crystal & space group & functional & average volume per atom [Å3/atom] \\
\hline
HfSiC2 & P63mc & PBE+SOC & 13.3 \\